{"formula": "ZnHgSSe", "sg": "P3m1", "xc": "M11", "calculated smallest direct gap [eV]": 5.574}